First-principles data

Calculations on a free-standing HfO2 slab (parent phase: monoclinic P21/c, orientation: (001), cation layers: 6) (2 N substituted for 3 O, 1× per 26 Å² surface cell on each side) with one-shot HSE06 on r²SCAN+rVV10 orbitals and geometries (remark: not checked against measurements; the k-mesh can miss a band edge) yield an energy from the valence band maximum to the vacuum level (average of both surfaces) of 7.48 eV, an electron affinity E_vac − EC (avg. of both sides) of 2.76 eV and a theoretical band gap Eg (counting any surface states) of 4.72 eV.

Calculations on a free-standing (111) film of 2 cation layers cut from cubic P-43m ZrO2 (bare) with HSE06 on r²SCAN+rVV10 geometries (remark: not checked against measurements; the film left that phase as it relaxed, and what it became depends on the search; the k-mesh can miss a band edge) yield an energy from the valence band maximum to the vacuum level (average of both surfaces) of 7.84 eV, an electron affinity E_vac − EC (avg. of both sides) of 2.35 eV and a theoretical band gap Eg (counting any surface states) of 5.49 eV.